Computed values

- oxidative addition reaction Ru(CO)4 + CH3OH → RuH(CH3O)(CO)4 in the gas phase: transition-state theory with Eckart tunneling on ωB97M-V//ωB97X-D3(BJ) (remark: this method missed its lab check on rates; may be far slower at low pressure) log10 of the rate constant in cm³ molecule⁻¹ s⁻¹ (100 °C, high-pressure limit) -23.1, log10 of the rate constant in cm³ molecule⁻¹ s⁻¹ (200 °C, high-pressure limit) -21.4, log10 of the rate constant in cm³ molecule⁻¹ s⁻¹ (300 °C, high-pressure limit) -20.2, log10 of the rate constant in cm³ molecule⁻¹ s⁻¹ (400 °C, high-pressure limit) -19.3
- bare Ru(0001), band of the C-C stretch of CH bonded to two C and Ru (mixed with the bend of CH bonded to two C and Ru; the 3rd highest in wavenumber of 4 such; one mode per cell) at the reacting site after the step aniline → NHPh* + H* (aniline dissociates at a bond to H), 1.0 nm² cell: r2SCAN+rVV10 (remark: the product may have lower forms) mean length of the stretching bonds 1.435 Å, Cartesian force constant between the bond's two atoms (along the bond) 26.2 eV/Å², share of the named motion in the band 43 %
- bare RuAl (110) substrate, F atom (bonded to W) of intact adsorbed WF6, at a coverage of 1.00/nm²: r2SCAN on r2SCAN+rVV10 geometries (remark: partly dissociated, with a bond stretched by over 18%; at best metastable, as a reacted form is lower) Bader charge of F (ground state) -0.60 e, Bader charge of F (with the core hole, counting its charge) 0.03 e, adsorbate's gain of Bader electrons with the core hole (which overstates the charge transfer) 0.84
- Si-terminated PtSi(011) slab with W substituted at one Si site 5.1 Å below the surface, lattice parameters b < a < c: r2SCAN+rVV10 on rescaled rev-vdW-DF2 geometries (remark: the same calculation in rev-vdW-DF2 missed its lab check on pure metals) substitution energy (W taken from solid W, Si returned to solid Si) 3.82 eV
- dissociative electron attachment to gas-phase CrOCl3 yielding CrOCl2⁻ + Cl: CCSD(T)//ωB97X-D3(BJ) (remark: not checked against measurements; some of this molecule's thresholds have a large triples correction) thermochemical threshold energy at 0 K -0.41 eV
- Hf(NMe2)4 adsorbed on bare monoclinic HfO2(001), molecular adsorbate, areal density 0.95 nm⁻²: RPA+rSE@PBEsol//r2SCAN+rVV10 (remark: not checked against measurements; partly dissociated, with a bond stretched by over 18%; the clean slab may have lower forms) adsorption energy (negative if bound) -5.36 eV
- NH2- and H-passivated Si(100)-(2×1) with one of each on every dimer and the NH2 groups lined up on a single side of the row, (dimethylamino)trimethylsilane adsorbed, cell footprint 1.18 nm², gas pressure set to 10 Pa: transition-state theory on ωB97M-V//r2SCAN+rVV10 (remark: not checked against measurements) log10 of the equilibrium fractional coverage by the intact molecule, ignoring reactions (250 °C) -8.0
- CrO2⁻ formation by gas-phase elimination of atomic F from CrO2F⁻: ωB97M-V//ωB97X-D3(BJ) (remark: not checked against measurements; the double hybrid and the other functionals disagree) dissociation energy at 0 K 5.58 eV
- substrate-free Hf0.5Zr0.5O2 film with a thickness of 6 cation layers, cut parallel to the (010) plane of the polar Pca21 crystal, each surface takes up 1 O as peroxide per 27 Å² cell, polar direction c, Hf and Zr ordered in alternate layers: r2SCAN+rVV10 (remark: not checked against measurements) mean bond length of peroxide O bound to 2 cations (at the face with the lower vacuum level) 2.23 Å, mean Bader charge of peroxide O bound to 2 cations (at the face with the lower vacuum level) -0.69 e
- bare GaAs (110) substrate, surface Ga atom (bonded to 3 As, and to N of the adsorbate; 0.2 Å below the adsorbate-free surface's top heavy atom) beside intact adsorbed SiMe3(NMe2), at a coverage of 0.74/nm²: r2SCAN ΔSCF on r2SCAN+rVV10 geometries (remark: its lab check passed, but had no case like this; its calibration, in a metal, may not carry over) core-level Ga 2p3/2 binding energy (from the vacuum level of the adsorbate-free surface, calibrated to one measured line) 1121.93 eV
- CH2CN adsorbed on Ni-terminated δ-Ni2Si(100) (axes b < a < c): rev-vdW-DF2 net Bader charge on the adsorbate -0.41 e, work function change on adsorption (one adsorbate per 1.05 nm²) -0.05 eV, highest harmonic wavenumber of the adsorbate 3052 cm-1
- C dangling bond (three Si back bonds) near the interface of SiO2 with the polar faces of 4H-SiC, 0.8 Å into the 4H-SiC from interface 2, the C face, (000-1), of 4H-SiC against SiO2, total charge 0, reaction: C• + H2O → C-OH + H: HSE06 (remark: one path at one site in one model; the released atom ends up bonded, not free; an end point may not be fully relaxed; not checked against measurements) energy of the transition state relative to the neutral dangling bond alone and H2O in the gas 2.88 eV, energy of the final state relative to the neutral dangling bond alone and H2O in the gas 2.01 eV